1. adsorbed SiI4 on Si-terminated NiSi2(111): RPBE//rev-vdW-DF2 (remark: the same calculation in rev-vdW-DF2 missed its lab check; an adsorbate has partly split) Ead (negative = bound) 0.41 eV, E_form (ref. HI(g), SiH4(g), H2(g)) -1.91 eV
2. Al3Nb (I4/mmm), randomly placed interstitial O atoms, D022 structure, 3.1 per 100 lattice sites: r2SCAN on PBEsol geometries rough proportion of the projected density of states (PDOS) at the Fermi energy due to aluminum 6 %, rough proportion of the projected density of states (PDOS) at the Fermi energy due to niobium 92 %, rough proportion of the projected density of states (PDOS) at the Fermi energy due to oxygen 2 %
3. amorphous Si3N4 with 4.3 NH2 and 4.3 NH per nm², reaction Mo(C6H6)2 → Mo(C6H6)* + C6H6, 1.16 nm² cell, gas at 10 Pa: transition-state theory on HSE06-D3(BJ)//r2SCAN+rVV10 (remark: r2SCAN+rVV10 missed its lab check on sticking probabilities; a lower path may exist; its edge-sharing tetrahedra may be unusually reactive; one patch of a glass that a learned potential made; the saddle may be that of another motion; the slab has a lower form) Arrhenius activation energy at 250 °C, relative to the adsorbed state 2.00 eV, log10 of the surface reaction rate constant relative to the adsorbed state, k in s⁻¹, T = 250 °C -6.7, log10 of the back-reaction rate constant in s⁻¹ at 250 °C 3.5
4. Cl substituting for Al at the coincidence interface of Al-terminated θ-CuAl2(001) with O-terminated α-quartz SiO2(0001), substituting for Al 0.6 Å from the interface plane, one solute atom per 1.08 nm², matched at 3:5 surface cells, rotated by 15°, SiO2 strained by 3.5% and -0.4%: r2SCAN (remark: not checked against measurements; an idealized interface, with no sites tried inside the SiO2; the partner has distorted; the solute relaxes over 1 Å off that site) solute binding energy relative to a substitutional site in bulk CuAl2, negative if bound -2.47 eV
5. gas-phase reaction Nb(N(CH3)2)5 → NbH(N(CH3)2)4 + CH3NCH2: transition-state theory on r2SCAN-D4//PBE0-D3(BJ) with Lindemann falloff (remark: the same calculation in ωB97M-V missed its lab check on main-group rates; the saddle lies below the separated products) log10 of the rate coefficient in s⁻¹ at 300 °C with N2 as bath gas at 100 Pa -0.8
6. Zn interstitial in a-TaN, relaxed from the largest voids, mean over sites: PBEsol on r2SCAN geometries (remark: not checked against measurements; a learned potential made the glass; the glass settled further at some sites) insertion energy relative to bulk Zn 1.00 eV
7. clean ruthenium (0001) surface, reaction [C4H9S]* + RuCpEt(CO)2 → Et* + [C4H9S]Ru(C5H5)(CO)2 (RuCpEt(CO)2 = dicarbonyl(cyclopentadienyl)(ethyl)ruthenium) at a full inhibitor layer of butanethiol (bound by BuSH → C4H9S* + ½ H2; 5.7 per nm²), 1.57 nm² cell: r2SCAN+rVV10 (remark: not checked against measurements; from a constrained structure, not a true saddle) saddle-point energy relative to the isolated reactants 5.29 eV, activation barrier from the adsorbed state 5.70 eV
8. bixbyite indium(III) oxide, As_{In} center, on the 8a site with 6 O neighbours at a mean 2.18 Å: DD-RSH-CAM (remark: this charge state isn't settled) nearest-neighbor As-O distance (charge state +2) 1.86 Å, off-center distance of the As dopant, charge state +2 0.00 Å
9. single Ta atom on suspended single-layer 1H-MoTe2 with one V_Te in the top face, at the transition state for passing through: r2SCAN+rVV10 z coordinate relative to the sheet's mid-plane -1.32 Å, Ta Bader charge 0.95 e, Hirshfeld magnetic moment of Ta 0.05 μB, total magnetisation 1 μB, minimum Ta–Mo separation 2.64 Å, minimum Ta–Te separation 2.65 Å
10. single Pt atom on free-standing ML 1H-MoSe2 with a pair of nearest-neighbour vacant Se columns: rev-vdW-DF2 on r2SCAN+rVV10 geometries (remark: not checked against measurements; leaving the opening costs more) Eb for penetration through the sheet, from the landing site 0.14 eV
11. In-Zn-O in the amorphous phase (In:Zn at. ratio 1:3), O atom (bonded to 2 In and 2 Zn; 3.18 Å from the defect) at an O vacancy holding one H (charge -1; as H on metal; the missing O was bonded to 3 In and 1 Zn; nearest metals In at 1.7 Å, Zn at 2.0 Å, Zn at 2.2 Å, Zn at 2.7 Å and Zn at 3.0 Å): r2SCAN (remark: such values missed their lab check; a learned potential made the glass; it may ionize in a larger cell; metals trap two of the electrons, and in HSE06 such forms are almost never as stable as charge +1) ¹⁷O quadrupolar coupling constant C_Q 3.04 MHz, quadrupole asymmetry parameter η 0.37
12. atomic Cl adsorbate on a bare amorphous InGaZnO4 slab, coverage 0.86 per nm²: rev-vdW-DF2//r2SCAN+rVV10 (remark: not checked against measurements; the gap nearly closes, so it's sensitive to the cell and method; one small patch, and a learned potential made the glass) energy of adsorption, negative when adsorption is favorable -1.99 eV, adsorption energy per half Cl2 molecule consumed, free Cl2 as reference -0.57 eV